At the VASP (PBEsol with hybrid band edges) level, ZnSe:Li (N_Li = 10^17.7 cm⁻³, T_growth = 1000 °C, anion share = 1) shows a decimal logarithm of the compensation charge density in cm⁻³ of 17.24 and a dopant chemical potential relative to saturation of -0.708 eV.
At the r²SCAN+rVV10 level, the (011) surface plane of BaSiH2 (space group Pnma) shows a surface energy σ of 0.74 J m-2.